Simulation summary

[DFT (PBEsol)] AgIn3P2Te2 (space group P-4m2), temperature: 300: proportion of heat-carrying phonon scattering caused by 4-phonon interactions at 300 K (Peierls-Boltzmann equation, DFT-PBEsol) = 27.1 %, mean free path at which the normalised cumulative κph reaches 0.5 at 300 K in PBEsol BTE calculations = 21.5 nm
[DFT (PBEsol)] rhombohedral BiFeO3, temperature: 300: proportion of heat-carrying phonon scattering caused by 4-phonon interactions at 300 K (Peierls-Boltzmann equation, DFT-PBEsol) = 10.5 %, mean free path at which the normalised cumulative κph reaches 0.5 at 300 K in PBEsol BTE calculations = 44.5 nm
[DFT (PBEsol)] Cu2HgSnTeS3 (space group Cm), temperature: 300: proportion of heat-carrying phonon scattering caused by 4-phonon interactions at 300 K (Peierls-Boltzmann equation, DFT-PBEsol) = 24.9 %, mean free path at which the normalised cumulative κph reaches 0.5 at 300 K in PBEsol BTE calculations = 61.0 nm
[DFT (PBEsol)] Hf6ON (space group R-3), temperature: 300, grain: 20: proportion of heat-carrying phonon scattering caused by 4-phonon interactions at 300 K (Peierls-Boltzmann equation, DFT-PBEsol) = 6.5 %, mean free path at which the normalised cumulative κph reaches 0.5 at 300 K in PBEsol BTE calculations = 40.2 nm
[DFT (PBEsol)] Gd2Cl3 (space group C2/m), temperature: 300: proportion of heat-carrying phonon scattering caused by 4-phonon interactions at 300 K (Peierls-Boltzmann equation, DFT-PBEsol) = 8.5 %, mean free path at which the normalised cumulative κph reaches 0.5 at 300 K in PBEsol BTE calculations = 27.4 nm
[DFT (PBEsol)] LaCrTeO6 (space group P-31c), temperature: 300: proportion of heat-carrying phonon scattering caused by 4-phonon interactions at 300 K (Peierls-Boltzmann equation, DFT-PBEsol) = 4.2 %, mean free path at which the normalised cumulative κph reaches 0.5 at 300 K in PBEsol BTE calculations = 21.6 nm
[DFT (PBEsol)] Mg2AlCr3S8 (space group R-3m), temperature: 300: proportion of heat-carrying phonon scattering caused by 4-phonon interactions at 300 K (Peierls-Boltzmann equation, DFT-PBEsol) = 4.8 %, mean free path at which the normalised cumulative κph reaches 0.5 at 300 K in PBEsol BTE calculations = 143.8 nm
[DFT (PBEsol)] FeSb4 (space group C2/m), temperature: 300: proportion of heat-carrying phonon scattering caused by 4-phonon interactions at 300 K (Peierls-Boltzmann equation, DFT-PBEsol) = 4.8 %, mean free path at which the normalised cumulative κph reaches 0.5 at 300 K in PBEsol BTE calculations = 95.2 nm
[DFT (PBEsol)] Ag2ZnGeTe4 (space group I-4), temperature: 300: proportion of heat-carrying phonon scattering caused by 4-phonon interactions at 300 K (Peierls-Boltzmann equation, DFT-PBEsol) = 23.6 %, mean free path at which the normalised cumulative κph reaches 0.5 at 300 K in PBEsol BTE calculations = 89.8 nm
[DFT (PBEsol)] Zr3AuS (space group Cmcm), temperature: 300: proportion of heat-carrying phonon scattering caused by 4-phonon interactions at 300 K (Peierls-Boltzmann equation, DFT-PBEsol) = 6.4 %, mean free path at which the normalised cumulative κph reaches 0.5 at 300 K in PBEsol BTE calculations = 15.3 nm
[DFT (PBEsol)] GaCrTeO6 (space group P42nm), temperature: 300: proportion of heat-carrying phonon scattering caused by 4-phonon interactions at 300 K (Peierls-Boltzmann equation, DFT-PBEsol) = 4.7 %, mean free path at which the normalised cumulative κph reaches 0.5 at 300 K in PBEsol BTE calculations = 79.2 nm
[DFT (PBEsol)] NaLa4S5 (space group I4/m), temperature: 300: proportion of heat-carrying phonon scattering caused by 4-phonon interactions at 300 K (Peierls-Boltzmann equation, DFT-PBEsol) = 14.7 %, mean free path at which the normalised cumulative κph reaches 0.5 at 300 K in PBEsol BTE calculations = 114.9 nm